DFT results

compound & symmetry & system & method & remark & result \\
\hline
InS & P6_3/mmc, No. 194 & 2D sheet, thickness of 2 layers & DFT (LDA) & - & hole mass (harmonic mean over directions) 3.614 m_e \\
InGa5N6 & P1 & neutral Ga vacancy (site 2 of 5), 24-atom cell, from the pure elements & DFT-r2SCAN & - & formation energy 7.4 eV \\
NbGe2 & P3_212, No. 153 & neutral Nb-site vacancy (VNb), 27-atom simulation cell & vdW-DF-cx & - & density of states within about 0.4 eV of the Fermi level 0.366 states/eV per atom \\
KH2OBrCl2 & Pc, No. 7 & - & DFT-PBEsol & - & volume 25 Å³/atom \\
CaCrF4 & I4/mcm & Cl substituting for F, 1 in 16 & DFT-PBEsol & - & substitution energy 2.7 eV \\
HfZrN2 & P-6m2 & - & DFT-PBE & doubtful & mean Fermi velocity 4.774 10⁵ m/s \\
WMoSi4(100) surface & C2/m, No. 12 & film thickness 15.7 Å & revPBE & - & work function 4.4 eV \\
PtPdSi2 & Pmn21 & neutral O interstitial, 32-atom cell, from the pure elements & DFT (LDA) & - & formation energy -1.1 eV \\
GePb3C3Sn & Cm, No. 8 & - & DFT-PBEsol & - & density of states within about 0.4 eV of the Fermi level 0.092 states/eV per atom \\
BaSrF4 & R-3m, No. 166 & - & DFT-PBEsol & doubtful & hole mass (harmonic mean over directions) 3.760 m_e \\
NiMn(10-10) surface & R-3m, No. 166 & film thickness 3.5 Å & DFT-PBE & doubtful: it includes the strain energy of another functional's geometry & surface energy 3.1 J/m2 \\
Li2NbBiO6 & R-3, No. 148 & neutral Li-site vacancy (VLi), 40-atom host supercell, chemical potentials taken from the elemental phases & DFT-PBEsol & - & formation energy 5.2 eV \\
GeSi2 & P3m1 & P substituting for Si (site 7 of 8), 12.5% P & DFT-PBE & doubtful & net spin moment of the cell 0.156 μB; largest spin moment on one atom 0.022 μB \\
InAl2N2As & I-4m2, No. 119 & Zn substitutional on In (ZnIn), 1 of 5 replaced & DFT (LDA) & - & lattice constant a 3.394 Å; lattice constant c 15.48 Å; mean distance from the doped site to its 4 nearest neighbours 2.055 Å; change in volume per atom -2.384 % \\
Y2LuScO6 & P3m1, No. 156 & Cl substitutional on O (ClO) (next to 1 Lu and 3 Y), 1 of 18 replaced & DFT-PBE & - & lattice constant a 3.569 Å; lattice constant c 13.01 Å; mean distance from the doped site to its 4 nearest neighbours 2.824 Å; change in volume per atom 11.98 % \\
IrO2 & P42/mnm & - & rSCAN & - & density of states within about 0.4 eV of the Fermi level 0.478 states/eV per atom \\
FeCoMnNi & P4mm & - & DFT-PBE & - & density of states within about 0.4 eV of the Fermi level 0.860 states/eV per atom; spin polarisation near the Fermi level -45.89 %; largest spin moment on one atom 3.314 μB \\
beta-brass (CuZn) & Pm-3m & (110) surface, 12.3 Å film & MACE-MPA-0 (machine-learned potential) & - & surface energy 1.0 J/m2 \\
In4BAs2Sb3 & Cm, No. 8 & neutral In-site vacancy (VIn) (next to 1 As and 3 Sb), 30-atom simulation cell & DFT-PBE & - & density of states within about 0.4 eV of the Fermi level 0.229 states/eV per atom \\
PtGe2(001) surface & Pnnm, No. 58 & film thickness 5.8 Å & DFT-r2SCAN & - & mean distance to the nearest neighbour 2.426 Å; distance between the film's outermost nuclei 4.180 Å; shortest distance between two atoms 2.411 Å \\
CdZnSeTe & R3m & Ag substituting for Zn, 1 in 7 & DFT-PBE & - & computed widest gap near the Fermi level 0.784 eV; computed gap between filled and empty levels 0.000 eV \\
In2Ga2ScAlN6 & P1, No. 1 & - & DFT-r2SCAN & - & computed band gap 2.4 eV \\
Fe2Co & Fmmm, No. 69 & - & WC & - & density of states within about 0.2 eV of the Fermi level 0.713 states/eV per atom; mean Fermi velocity 3.745 10⁵ m/s; spin polarisation near the Fermi level -33.09 %; largest spin moment on one atom 2.537 μB \\
CuPt-ordered InGaSb2(11-20) surface & R3m, No. 160 & film thickness 6.8 Å & PBE+D3(BJ) & - & ionization potential 4.6 eV \\